DFT results

MACE-MPA-0 (machine-learned potential) run on Mg6S3SeTe2 (Pmm2), neutral Mg vacancy (site 5 of 6), 24-atom cell, from the pure elements finished: defect formation energy = 4.46 eV